First-principles data

| Crystal | Space group | System | Functional | Remark | Result |
|---|---|---|---|---|---|
| amorphous 10:1:1 indium-gallium-zinc oxide | - | O atom (bonded to 2 In and 2 Ga; 3.06 Å from the defect) at interstitial H (charge -1; as a hydroxyl; nearest metals In at 2.6 Å, Ga at 2.6 Å, Ga at 2.8 Å, In at 2.8 Å and In at 3.1 Å) | DFT-r2SCAN | such values missed their lab check; a learned potential made the glass; it may ionize in a larger cell; metals trap two of the electrons, and in HSE06 such forms are almost never as stable as charge +1; includes a lasting rearrangement of the glass | oxygen-17 quadrupolar coupling C_Q -2.18 MHz; asymmetry parameter η of the electric field gradient tensor 0.42 |
| Pd_6 supported on the 0.25 ML (2×2) phase of hcp-bound O on Ru(0001) | - | most stable configuration found, no reaction with the surface | RPBE | the same calculation in r2SCAN+rVV10 missed its lab check; a larger cell may hold a lower, longer shape; rests on an intact structure that is metastable against reacting with the surface | Eb/n relative to isolated adatoms (positive = attractive) 0.06 eV; single-atom removal energy, referenced to an isolated adatom on the surface -0.01 eV; per-atom atomization energy of the supported cluster, to free atoms and the bare surface 2.69 eV; fragmentation energy into adsorbed clusters of 4 and 2 atoms 0.26 eV; fragmentation energy into adsorbed clusters of 3 and 3 atoms 0.12 eV |
| MeSO3H adsorbed on TiN(111), with a full layer of O in the places of the next N | - | not dissociated, surface concentration 1.08E14 cm-2 | r2SCAN+rVV10 | an idealized termination; at best metastable, as a reacted form is lower in r2SCAN+rVV10; a bond of the surface opens | energy cost of deforming the surface to its adsorbed geometry 1.51 eV; molecular deformation energy on adsorption 0.39 eV; adsorbate-surface interaction energy E_int at the adsorbed geometry -2.83 eV; non-local van der Waals contribution to the adsorption energy -0.21 eV |
| the reactant complex of the gas-phase ligand exchange AlCl3 + AlH(CH3)2 → AlHCl2 + Al(CH3)2Cl | - | singlet | ωB97X-D3(BJ) | - | Al-Cl internuclear distance for the bond formed in going from reactants to products 2.31 angstrom; Mayer bond order of the Al–Cl bond formed in the reaction 0.60 |
| O at an interstitial site in a-In2O3 | - | site that at defect charge 0 hosts a peroxo group, with three O–In bonds of 2.21, 2.45 and 2.57 Å from one O and two of 2.18 and 2.23 Å from the other | DFT-HSE06 | a learned potential made the glass; not checked against measurements, and a related check on crystals missed; the RPA puts such levels lower in energy; one site in one model | (0/2-) transition level below the conduction band 0.42 eV |
| Y-doped wurtzite AlN with Y on 16.7% of cation sites | - | (0001) film, +1% biaxial strain, one Al40Y8N48 SQS | DFT (LDA) | not checked against measurements | c-axis longitudinal speed of sound under open-circuit conditions 8.99 km s⁻¹ |
| isolated Co⁰–As⁰ atom pair | - | lowest-energy electronic solution found, classical scattering integral over the repulsive part of the pair potential, As impact on Co at rest, energy as E_lab | scalar-relativistic r2SCAN | not checked against measurements | nuclear stopping cross section at 227 eV 401 eV Å²; nuclear stopping cross section at 681 eV 768 eV Å²; nuclear stopping cross section at 2271 eV 1370 eV Å²; nuclear stopping cross section at 6814 eV 2080 eV Å² |
| single Ru adatom on one layer of pseudomorphic Ni on Co(0001) | - | - | transition-state theory on RPBE | not checked against measurements; the added element's arrangement is assumed | per-path rate constant for hopping in the lowest-barrier direction at 25 °C 2.4e+10 s⁻¹; per-path rate constant for hopping in the lowest-barrier direction at 100 °C 5.9e+10 s⁻¹ |
| Si(100)-(2×1) slab with one OH at the same end of every dimer in a row and one H at the opposite end | - | N atom (in C11H24N3Zr; bonded to H, 2 C and Zr) of reacted ZrCp(NMe2)3 (turned into C11H24N3Zr (with H from the slab, on O)), coverage = 0.85/nm2 | PBEsol ΔSCF on r2SCAN+rVV10 geometries | its lab check passed, but had no case like this; other products may be lower | EB(N 1s) (adsorbate-free surface E_vac = 0, calibrated to one experimental line) 404.71 eV |
| wurtzite AlN co-doped with Li (2.08% of cation sites) and Hf (4.17% of cation sites) | - | zero stress, one Al45Hf2LiN48 special quasirandom structure (SQS) | DFT-HSE06 | - | static dielectric tensor component ε11 = ε22 at constant strain (3 ∥ c) 8.03; static dielectric constant along c at fixed strain 9.86 |
| cyclo[CH2CH2CH2CH2CH2CH2CH2CH] surface species on copper (111) | - | - | r2SCAN+rVV10//rev-vdW-DF2 | the same calculation in rev-vdW-DF2 missed its lab check | formation energy relative to CH4(g) and H2(g) 6.62 eV |
| gas-phase dissociative electron attachment e⁻ + Ta(CH2Ph)Cl4 → TaCl4⁻ + CH2Ph | - | - | r2SCAN-D4//ωB97X-D3(BJ) | not checked against measurements; a ground state's spin is unsure | thermodynamic energy threshold E_thr at 0 K 0.19 eV |
| monoclinic YAl3N4 | Cm | Ru dopant on an Y site (RuY), chemically ordered alloy | r2SCAN with HSE06 band edges | less sure for a partly filled d or f shell; a charge may not be stable; the host's gap may be too narrow | (1-/2-) double acceptor level above the valence band 3.59 eV; (1-/2-) double acceptor level below the conduction band 0.12 eV |
| the gas-phase dissociative electron attachment e⁻ + RhOF2 → RhOF + F⁻ | - | - | PBE0-D3(BJ)//ωB97X-D3(BJ) | not checked against measurements | thermodynamic energy threshold E_thr at 0 K 0.09 eV |
| amorphous HfO2 with 6.7 OH/nm² | - | full inhibitor layer of butanethiol (bound by BuSH + OH* → C4H9S* + H2O), surface cell area 1.19 nm², 3.3 molecules nm⁻² | HSE06-D3(BJ)//r2SCAN+rVV10 | r2SCAN+rVV10 missed its lab check on layers' densities and losses; one patch of a glass that a learned potential made | reaction energy per molecule, averaged over the layer -0.39 eV; re-adsorption reaction energy of the least strongly bound molecule -0.31 eV |
| α-cristobalite SiO2(101) with 4.9 Si-H per nm² | - | surface O atom (bonded to 2 Si; level with the surface's top heavy atom; one of 4 alike) | HSE06 ΔSCF on r2SCAN+rVV10 geometries | its lab check passed, but had no case like this | O 1s XPS binding energy on the vacuum scale with single-line experimental calibration 537.73 eV; EB(O 1s) − EB(substrate O 1s) 0.10 eV |
| elementary step Nb(CH3)2* + * → Nb(CH2)(CH3)* + H* on NbSi2(10-12) with Si termination | - | - | harmonic transition-state theory on rev-vdW-DF2 | this method missed its lab check on barriers | log10 of the reverse rate constant in s⁻¹ at 300 °C, per site at unit coverages 2.5 |
| hydroxylated (-111) surface of monoclinic ZrO2, with 4.5 bridging OH groups per nm² | - | bis(ethylcyclopentadienyl)ruthenium adsorbed on a full inhibitor layer of (dimethylamino)trimethylsilane (bound by SiMe3(NMe2) + H* → SiC3H9* + C2H7N; 3.0 per nm²), less one molecule per cell,, 1.33 nm² periodic slab, gas held at 10 Pa | transition-state theory on r2SCAN+rVV10 | not checked against measurements; with estimated vibrations | log₁₀ of the equilibrium fractional surface coverage of the undissociated molecule at 250 °C, reactions excluded -5.1 |
| gallium zinc oxide (amorphous, 1 Ga per 2 Zn) | - | O atom (neighbours Ga at 1.86 Å (which has 4 O), Ga at 1.88 Å (4 O), Zn at 2.11 Å (4 O); 2.46 Å from the defect) at interstitial H (charge -1; as H on metal; nearest metals Zn at 1.6 Å, Zn at 1.8 Å, Ga at 2.8 Å, Ga at 2.9 Å and Ga at 3.1 Å) | HSE06 on r2SCAN geometries | such values missed their lab check; a learned potential made the glass; usually not the lowest form at this charge | oxygen-17 quadrupolar coupling C_Q 6.52 MHz; asymmetry parameter η of the electric field gradient tensor 0.65 |
| phosphorus-doped oxide (PSG) with 1 P per 8 Si (Si32P4O74 cell) | - | reaction P=O + HF → P(F)-OH of one molecule with one P=O bond, at a 1.45 Å bond chosen as representative, where the P under attack has four O neighbors at 1.45, 1.57, 1.57 and 1.58 Å and the O of the double bond is bonded to 1 P | transition-state theory on r2SCAN+rVV10 | not checked against measurements; the glass is a bond-switching model; no tunnelling or back reaction | log10 prefactor (s⁻¹, incl. ZPE term, 900 °C) 12.3 |
| 4H-silicon carbide | P6_3mc | Zn dopant on a Si site (ZnSi), 4H polytype, charge -2, on the Si site with 4 C at 1.89 to 1.90 Å, atom: Si with 4 C at 1.82 to 1.91 Å, 3.1 Å from the defect | r2SCAN ΔSCF | such values missed their lab check; the frozen core may make Si's shifts 10 to 20% too large | Si 2p core-level shift relative to the same site in the perfect crystal -0.99 eV; Si 2p XPS chemical shift vs. the mean of all silicon sites in the defect-free crystal -0.97 eV; Si 2p initial-state CLS vs. the equivalent site in defect-free bulk -0.99 eV; core-hole screening component of the silicon 2p XPS chemical shift vs. the same crystallographic site in the defect-free crystal 0.00 eV |
| amorphous Si3N4 with 4.3 NH2 and 4.3 NH per nm² | - | reaction N-H* + ZrCp(NMe2)3 → N-Zr(NMe2)3* + CpH (ZrCp(NMe2)3 = (cyclopentadienyl)tris(dimethylamido)zirconium), 1.16 nm² cell, gas at 10 Pa | transition-state theory on rev-vdW-DF2//r2SCAN+rVV10 | this method missed its lab check on sticking probabilities; its edge-sharing tetrahedra may be unusually reactive; one patch of a glass that a learned potential made; the slab has a lower form; with estimated vibrations | lg(k/s⁻¹) for the reaction starting from the adsorbed state, 250 °C -2.2 |
| atomic F on the Si-terminated C54-TiSi2(111) surface | - | axes a < b < c, 1.5 F atoms/nm², most stable site | rev-vdW-DF2 | the clean surface is partly reconstructed | maximum displacement of the host atoms 0.30 angstrom; lattice distortion energy of the host 0.16 eV |
| second transition state in the aqueous cleavage of the Si-O bond of Si(OH)3-OZr(OH)3 (a cluster model of a silicate of Zr) by HF | - | 3 further explicit waters, etchant at 1 mol/L, associative path; at this point: Si-O breaks | B3LYP-D4/C-PCM | - | d(Si–O) for the bond to the leaving group 2.237 angstrom; absolute value of the imaginary frequency 164 1/cm |